When an isolated sheet of GeSb2SeTe3 (biaxial strain ε∥ = -1.5%) is calculated with r2SCAN (remark: doubtful), the ionization potential (IP) is 4.9 eV. We ran r2SCAN+rVV10 on an isolated sheet of BaSnO2 (remark: doubtful) and found that its ionization potential (IP) is 4.4 eV. We ran PBEsol on an isolated sheet of AgPb4O4Cl and found that its ionization potential (IP) is 5.7 eV. We ran PBEsol on an isolated sheet of GeI2 and found that its ionization potential (IP) is 5.8 eV. When an isolated sheet of Ge2SiP3 (biaxial strain ε∥ = +4.5%) is calculated with HSE06@PBE, the ionization potential (IP) is 5.9 eV. When a sheet of WS2 is calculated with PBE, the ionization potential (IP) is 5.7 eV. When an isolated sheet of AlN is calculated with PBE, the ionization potential (IP) is 5.3 eV. We ran MS2 on an isolated sheet of Pb2SeTe and found that its ionization potential (IP) is 4.4 eV. We ran PBE on an isolated sheet of ScSb3Se2Te4 (uniaxially strained in-plane by +2.4%, normal to a shortest lattice vector) (remark: doubtful) and found that its ionization potential (IP) is 4.9 eV. When an isolated sheet of HfPtSe4 is calculated with PBE, the ionization potential (IP) is 5.2 eV. When a sheet of GeSnSe4 (on the lattice of ZrSnSe4) is calculated with WC, the ionization potential (IP) is 6.0 eV. When a sheet of In2Ga2SSe3 (-1.5% biaxial strain in its plane) is calculated with RPBE (remark: doubtful), the ionization potential (IP) is 5.7 eV. We ran PBE on an isolated sheet of GeSnS4 and found that its ionization potential (IP) is 6.5 eV. We ran LDA on an isolated sheet of W2S3Se (ε = +3% along the shortest lattice translation, zero transverse strain) (remark: doubtful) and found that its ionization potential (IP) is 5.6 eV. We ran PBE on an isolated sheet of BiSb3S6 (remark: doubtful) and found that its ionization potential (IP) is 5.4 eV. We ran HSE06 on an isolated sheet of HfSeTe (remark: doubtful) and found that its ionization potential (IP) is 5.8 eV.